compound, case, functional, remark, result
gaseous PO2H, name: hydridodioxophosphorus, binary-encounter-Bethe (BEB) theory on Hartree-Fock orbitals with an ωB97M-V threshold, not checked against measurements, peak total electron-impact ionization cross section 5.34 Å²; electron energy at the peak of the ionization cross section 94 eV
product-side complex on the gas-phase ligand-exchange pathway from SiH2Cl2 + AlH3 to SiH3Cl + AlH2Cl, spin-zero state, r²SCAN-D4//ωB97X-D3(BJ), not checked against measurements, enthalpy at 298 K relative to the separated reactants -108.2 kJ/mol
two-atom system of uncharged Li and Ir in free space, "lowest potential curve found, separated-atom asymptote set to zero", scalar-relativistic ωB97M-V, not checked against measurements, interaction energy (0.4 Å apart) 716.8 eV; interaction energy (0.45 Å apart) 512.0 eV; interaction energy (0.5 Å apart) 372.5 eV; interaction energy (0.6 Å apart) 207.1 eV
gas-phase reaction Pt(iPrCp)2 → Pt(iPrCp) + iPrCp, -, a collision-limit estimate on ωB97M(2)//PBE0-D3(BJ), not checked against measurements, log10 of an upper bound on the high-pressure rate constant in s⁻¹ (200 °C) -19.7; log10 of an upper bound on the high-pressure rate constant in s⁻¹ (300 °C) -12.4; log10 of an upper bound on the high-pressure rate constant in s⁻¹ (400 °C) -7.3